r²SCAN run on Ni3Si (Pm-3m), interstitial O, most stable site, O next to 1 Si and 3 Ni finished: O vibrational energy ħω (lowest of three modes, frozen host lattice) = 71 meV, O LVM energy (middle of 3 modes, fixed host) = 71 meV, ħω_max of the three O modes (fixed host) = 85 meV
RPBE run on cubic Co (cobalt) (#225), O hopping between interstitial positions, FM order, highest TS for 3D diffusion, CN(O–Co) = 4 finished: ħω of O (softer of two modes perpendicular to the path, fixed host) = 72 meV, energy ħω of the higher of the two O modes transverse to the diffusion path (frozen lattice) = 72 meV
r²SCAN run on cubic ScAl (#221), O hopping between interstitial positions, highest saddle point along the three-dimensional migration path, O adjacent to 1 Al and 2 Sc finished: ħω of O (softer of two modes perpendicular to the path, fixed host) = 55 meV, energy ħω of the higher of the two O modes transverse to the diffusion path (frozen lattice) = 76 meV
r²SCAN run on cubic NiAl (nickel monoaluminide) (#221), Oᵢ, additional low-energy O_i geometry, neighbours Al ×2 and Ni ×4, nearest pristine-lattice Al site at 1.43 Å finished: O vibrational energy ħω (lowest of three modes, frozen host lattice) = 10 meV, O LVM energy (middle of 3 modes, fixed host) = 10 meV, ħω_max of the three O modes (fixed host) = 105 meV